Computed values

We ran transition-state theory on HSE06-D3(BJ)//r2SCAN+rVV10 on the etch step (*N)2(*NH)Si(OH) + HCl(g) → (*N)2(*NH)SiCl + H2O(g) (HCl replacing OH) on β-Si3N4(0001) with NH2 and NH coverages of 6.0 and 6.0 nm⁻² (in-plane cell area of 1.50 nm²) (remark: r2SCAN+rVV10 missed its lab check on barriers; a higher saddle may lie on the way; a proton is already shared or passed in the adsorbed state) and found that its log10 of the rate constant of crossing the barrier in s⁻¹ (from the adsorbed state, 25 °C) is -28.2, its log10 of the rate constant of crossing the barrier in s⁻¹ (from the adsorbed state, 250 °C) is -10.3 and its log10 of the rate constant of crossing the barrier in s⁻¹ (from the adsorbed state, 600 °C) is -0.8.

When the reaction O-SnMe3* + NH3 → O-SnMe2(NH2)* + CH4 (co-reactant's ligand exchange; following O-H* + SnMe4 → O-SnMe3* + CH4; the grafted Sn is bonded to one O of the surface) on SiO2(101) (α-cristobalite, 4.9 single silanols/nm²) (simulation cell of area 1.63 nm²) is calculated with transition-state theory on RPBE//r2SCAN+rVV10 (remark: r2SCAN+rVV10 missed its lab check on barriers; a higher saddle may lie on the way), the log10 of the rate constant of crossing the barrier in s⁻¹ (from the adsorbed state, 300 °C) is -4.3 and the log10 of the rate constant of crossing the barrier in s⁻¹ (from the adsorbed state, 400 °C) is -2.0.